With rev-vdW-DF2//r²SCAN+rVV10, we obtain for butanal adsorbed on α-cristobalite SiO2(101) with 2.4 OSiMe3 and 2.4 OH per nm² (coverage 0.61 per nm², intact) (remark: not checked against measurements; distant slab atoms move, so it may depend on the cell's size; one of several forms of this termination; at best metastable, as a reacted form is lower in r2SCAN+rVV10) an adsorption energy (negative if bound) of -0.69 eV.
Calculations on SiMe3F adsorbed on hydroxylated α-Al2O3(0001), with 15.3 bridging OH per nm² (coverage 0.73 per nm², intact) with HSE06-D3//r²SCAN+rVV10 (remark: not checked against measurements) yield an adsorption energy (negative if bound) of -0.60 eV.
Calculations on Ru(101̄1) with adsorbed cyclo-C(CHCH₂)CHCHCHCHCH with rev-vdW-DF2 (remark: this method missed its lab check) yield an adsorption energy E_ads (negative = bound) of -4.04 eV and a formation energy ΔE_f with respect to gaseous CH₄ and H₂ of 4.86 eV.
With HSE06-D3//r²SCAN+rVV10, we obtain for SiH(NMe2)3 adsorbed on Si(100)-(2×1), with one H on each dimer atom (coverage 0.85 per nm², intact) (remark: not checked against measurements) an adsorption energy (negative if bound) of -0.69 eV.
With rev-vdW-DF2//r²SCAN+rVV10, we obtain for AlCl₃ bound to hydroxylated monoclinic HfO₂(1̄11), areal OH densities: terminal 2.3/nm², bridging 2.3/nm² (coverage 0.76 per nm², intact) (remark: not checked against measurements; counts from the monomer, though the vapour can be largely dimers) an adsorption energy (negative if bound) of -2.95 eV.
With rev-vdW-DF2, we obtain for SiH3F adsorbed on Si/Ti-terminated C54-TiSi2(131) (axes a < b < c) (remark: this method missed its lab check) an adsorption energy E_ads (negative = bound) of -1.31 eV and a formation energy (gas-phase references: HF, SiH₄, H₂) of -2.41 eV.
With optB88-vdW//rev-vdW-DF2, we obtain for H2 adsorbed on Rh(111) precovered with 7.9 H per nm² (1.01 nm² cell) (remark: the same calculation in rev-vdW-DF2 missed its lab check on clean surfaces) an adsorption energy E_ads (negative = bound) of -0.31 eV.
Calculations on Mo(110) with adsorbed cyclo-CH₂CH₂CH₂CH₂CH₂ with RPBE//rev-vdW-DF2 (remark: the same calculation in rev-vdW-DF2 missed its lab check) yield an adsorption energy E_ads (negative = bound) of 0.31 eV and a formation energy ΔE_f with respect to gaseous CH₄ and H₂ of 4.41 eV.
With vdW-DF2, we obtain for AlMe2Cl adsorbed on TiN(111), with a full layer of F in the places of the next N (coverage 1.08 per nm², intact) (remark: not checked against measurements; an idealized termination; counts from the monomer, though the vapour can be largely dimers) an adsorption energy (negative if bound) of -0.49 eV.
Calculations on HfCl₄ on the chlorinated rutile TiO₂(110) surface carrying 2.6 terminal and 2.6 bridging Cl atoms per nm² (coverage 0.87 per nm², intact) with rev-vdW-DF2//r²SCAN+rVV10 (remark: not checked against measurements; depends on the slab's thickness) yield an adsorption energy (negative if bound) of -0.81 eV.
Calculations on Ga(NMe2)3 adsorbed on hydroxylated wurtzite ZnO(10-10), with 3.0 terminal OH, 3.0 bridging OH and 3.0 H2O per nm² (coverage 0.75 per nm², intact) with HSE06-D3//r²SCAN+rVV10 (remark: not checked against measurements; counts from the monomer, though the vapour can be largely dimers; at best metastable, as a reacted form is lower in r2SCAN+rVV10; a bond of the surface opens) yield an adsorption energy (negative if bound) of -1.60 eV.
Calculations on adsorbed SiHF₃ on Si-terminated tetragonal MoSi₂(112) with RPBE//rev-vdW-DF2 (remark: the same calculation in rev-vdW-DF2 missed its lab check) yield an adsorption energy E_ads (negative = bound) of 0.09 eV and a formation energy (gas-phase references: HF, SiH₄, H₂) of -3.43 eV.